First-principles data

| Formula | Symmetry | Functional | Volume [Å³/atom] |
|---|---|---|---|
| ordered In$_{0.25}$Ga$_{0.75}$N | No. 215 | HSE06 | 12.3 |